Simulation summary

PBE predicts that CuBe2BS4 in I-4 has a mass per unit volume of 3.17 g/cm^3, a decomposition energy ΔEd (compound minus competing phases) of 38 meV per atom and a cohesive energy of the solid of 4.36 eV/atom.
r2SCAN predicts that Ti2FeSi2 in P4/mbm has a magnetic moment of 0.00 μB per atom.
r2SCAN+U predicts that orthorhombic VCrO4 has a maximal altermagnetic spin-splitting energy of 0.11 eV, a mean altermagnetic band splitting of 0.021 eV and an altermagnetic (AM) stabilisation energy ΔE = min(E_non-AM) − min(EAM) of 2.2 meV per magnetic atom.
r2SCAN predicts that monoclinic UCs2O2Br4 in #14 has a G of 4 GPa and a modulus of elasticity of 12 GPa.
r2SCAN+rVV10 predicts that CrTcI7 in P42/m has a degree of spin polarisation of a current flowing in the best direction of 0.0 %, a maximal altermagnetic spin-splitting energy of 0.00 eV, a mean altermagnetic band splitting of 0.000 eV and an altermagnetic (AM) stabilisation energy ΔE = min(E_non-AM) − min(EAM) of -2.4 meV per magnetic atom.
r2SCAN+U gives ZnCrF7 in Imma (element: Li) a mean potential for lithium intercalation of 6.03 V and a theoretical specific capacity for lithium insertion of 104 mAh/g.
GW (G0W0@r2SCAN) gives monoclinic NbPrBa2O6 in #14 (remark: 4f levels left out) a calculated electronic band gap of 4.97 eV.
r2SCAN predicts that orthorhombic NiNaRbP2 in #63 has a volume of 22.2 A^3/atom.